Simulation summary

crystal & symmetry & theory & result \\
\hline
rhombohedral Sc₁₂NbC₇ & R3̄, #148 & r2SCAN & mean Bader effective charge QB of Nb 1.82 e; mean Bader effective charge QB of C -2.24 e \\
monoclinic C₁₂H₁₁N₅O₂S & Pc, #7 & r²SCAN+rVV10 & mean Bader effective charge QB of C 0.24 e; mean Bader effective charge QB of H 0.20 e; mean Bader effective charge QB of O -0.52 e; mean Bader effective charge QB of N -0.81 e; mean Bader effective charge QB of S -0.01 e \\
Rb2MgZr2Se6 & C2/m & r²SCAN+rVV10 & mean Bader effective charge QB of Rb 0.81 e; mean Bader effective charge QB of Mg 1.69 e; mean Bader effective charge QB of Zr 2.09 e; mean Bader effective charge QB of Se -1.25 e \\
YSc2IO8 & Cmmm & r2SCAN & mean Bader effective charge QB of Y 2.29 e; mean Bader effective charge QB of Sc 2.13 e; mean Bader effective charge QB of I 3.72 e; mean Bader effective charge QB of O -1.28 e \\
orthorhombic PtSn(NH₃)₄Cl₆ & Cmce, #64 & r²SCAN+rVV10 & mean Bader effective charge QB of Pt 0.74 e; mean Bader effective charge QB of Sn 2.14 e; mean Bader effective charge QB of N -1.08 e; mean Bader effective charge QB of H 0.44 e; mean Bader effective charge QB of Cl -0.64 e \\
monoclinic C₁₁H₁₁NO₄ & P2₁, #4 & r²SCAN+rVV10 & mean Bader effective charge QB of C 0.44 e; mean Bader effective charge QB of H 0.12 e; mean Bader effective charge QB of O -1.19 e; mean Bader effective charge QB of N -1.31 e \\
trigonal LaZrPd₂Sb₂ & P3̄m1, #164 & r2SCAN & mean Bader effective charge QB of La 1.50 e; mean Bader effective charge QB of Zr 1.53 e; mean Bader effective charge QB of Pd -0.82 e; mean Bader effective charge QB of Sb -0.70 e \\
orthorhombic LaMg₃As₃ & Pnma, #62 & r2SCAN & mean Bader effective charge QB of La 1.74 e; mean Bader effective charge QB of Mg 1.59 e; mean Bader effective charge QB of As -2.17 e \\
rhombohedral Li₃Tl₃CdI₈ & R3̄m, #166 & r²SCAN+rVV10 & mean Bader effective charge QB of Li 0.91 e; mean Bader effective charge QB of Tl 0.59 e; mean Bader effective charge QB of Cd 0.92 e; mean Bader effective charge QB of I -0.68 e \\
Ca3Ir2Ga4 & C2/m & r2SCAN & mean Bader effective charge QB of Ca 1.38 e; mean Bader effective charge QB of Ir -1.77 e; mean Bader effective charge QB of Ga -0.15 e \\
monoclinic Tl₃Sc₂SbSe₆ & C2/m, #12 & r²SCAN+rVV10 & mean Bader effective charge QB of Tl 0.56 e; mean Bader effective charge QB of Sc 1.79 e; mean Bader effective charge QB of Sb 1.08 e; mean Bader effective charge QB of Se -1.06 e \\
triclinic C₂₆H₂₆O₈ & P1̄, #2 & r²SCAN+rVV10 & mean Bader effective charge QB of C 0.22 e; mean Bader effective charge QB of H 0.15 e; mean Bader effective charge QB of O -1.21 e \\
monoclinic Rb₃TcN₃ & P2₁/c, #14 & r2SCAN & mean Bader effective charge QB of Rb 0.79 e; mean Bader effective charge QB of Tc 1.65 e; mean Bader effective charge QB of N -1.34 e \\
Sc4Mg3Ni & P4/mmm & r2SCAN & mean Bader effective charge QB of Sc 1.00 e; mean Bader effective charge QB of Mg -0.52 e; mean Bader effective charge QB of Ni -2.44 e \\
monoclinic RbH₂PO₄·H₂O & P2₁/c, #14 & r2SCAN & mean Bader effective charge QB of Rb 0.91 e; mean Bader effective charge QB of H 0.64 e; mean Bader effective charge QB of P 3.86 e; mean Bader effective charge QB of O -1.46 e \\
monoclinic La₄Al₂O₉ & P2₁/c, #14 & r2SCAN & mean Bader effective charge QB of La 2.17 e; mean Bader effective charge QB of Al 2.55 e; mean Bader effective charge QB of O -1.53 e \\